{"formula": "In₃Al₂GaN₆", "sg": "P31m", "xc": "GGA-PBEsol", "volumetric mass density [g/cc]": 5.852, "average nearest-neighbor distance [angstrom]": 1.960, "cell length a [angstrom]": 5.754, "lattice constant c [angstrom]": 5.464, "avg. distance from Ga to its 4 NNs [angstrom]": 2.014, "avg. distance from Al to its 4 NNs [angstrom]": 1.948}
{"formula": "CsRb₃H₄", "sg": "Pm-3m", "xc": "GGA-PBEsol", "volumetric mass density [g/cc]": 2.982, "average nearest-neighbor distance [angstrom]": 3.014, "cell length a [angstrom]": 6.028, "avg. distance from Rb to its 6 NNs [angstrom]": 3.014, "avg. distance from Cs to its 6 NNs [angstrom]": 3.014}